First-principles data

Calculations on aqueous [Ga(NH3)2(H2O)4]³⁺ (octahedral, singlet) with ωB97M-V/SMD//B3LYP-D4 with no outer waters yield an intrinsic atomic orbital charge on Ga of 1.38 e, a mean intrinsic atomic orbital charge per ammonia ligand of 0.33 e, a mean intrinsic atomic orbital charge per water ligand of 0.24 e and an intrinsic atomic orbital charge on the most positive H of 0.454 e.